First-principles data

1. NbMo5 [C2/m]: r2SCAN ΔHf -0.07 eV per atom